InCuPbS3 (Ama2, orthorhombic) by DFT (PBEsol) -> enthalpy of formation -0.45 eV per atom
La2MnAlO6 (P4/mmm) by WC -> computed energy band gap 0.00 eV
Ti3V3MoCo (Fmmm, orthorhombic) by hybrid DFT (HSE06) (remark: doubtful: it includes the strain energy of another functional's geometry) -> enthalpy of formation 0.09 eV per atom
Ca3PbSe4 (Imma, orthorhombic) by PET-OMat-S (machine-learned potential) -> bulk elastic modulus 48 GPa
PtGe6S2Se5 (C2/m) by DFT (PBEsol) -> minimum first-shell coordination distance d_min of Ge 2.550 angstrom
LiFeBr2I2 (C2), +1.5% biaxial strain in the (001) plane by DFT (r2SCAN) -> computed energy band gap 1.51 eV
Hf4MoSi3 (I4/mcm), +0.8% biaxial strain in the (110) plane by DFT (PBEsol) -> density of states within about 0.4 eV of the Fermi energy 0.555 states/eV per atom, E(ε) − E(0) 2.431 meV atom⁻¹, average in-plane normal stress (+ tensile, − compressive) 2.813 GPa
Ba2AuN (Cmcm, orthorhombic) by hybrid DFT (HSE06) (remark: doubtful: it includes the strain energy of another functional's geometry) -> energy relative to the R-3m phase 5.19 meV atom⁻¹
KNbS3 (Amm2, orthorhombic) by hybrid DFT (HSE06) -> computed energy band gap 0.46 eV
PbSiGe2 (Pmm2), +0.75% biaxial strain in the (001) plane by DFT (PBEsol) -> volume 26.3 A^3/atom
Ba3MgFe2O9 (P-3m1, trigonal) by DFT (PBEsol) -> total magnetic moment per atom 0.00 μ_B/atom
Al2NP (R3m, rhombohedral), under biaxial strain of +0.8% in the (10-10) plane by rev-vdW-DF2 -> optical reflectivity at a wavelength of 589 nm 24.90 %, index of refraction n for 589 nm light 2.982, extinction coefficient at 589 nm 0.163, index of refraction n for 193 nm light 2.214, extinction coefficient at 193 nm 2.136
SnGe10C3 (Imm2, orthorhombic) by PET-MAD-S 1.6 (machine-learned potential) -> volume 18.8 A^3/atom
MnNi5 (Cmmm, orthorhombic) by DFT-LDA -> total magnetic moment per atom 0.91 μ_B/atom
Ag2CuIn4 (C2/m), at 1 GPa by PET-MAD-S 1.6 (machine-learned potential) -> volume 20.8 A^3/atom
InAl4AsSb4 (I-4), at 1 GPa by DFT (r2SCAN) -> elastic constant C13 46.08 GPa, elastic constant C33 91.10 GPa, elastic constant C44 41.65 GPa, Voigt-Reuss-Hill Poisson ratio ν_VRH 0.274, longitudinal wave velocity of the polycrystalline aggregate 4.777 km/s, polycrystalline shear wave velocity 2.665 km/s